Calculated properties

| crystal | symmetry | functional | elastic constant C46 [GPa] |
|---|---|---|---|
| CrTi2S6 | C2/m | r²SCAN+rVV10 | 20.9 |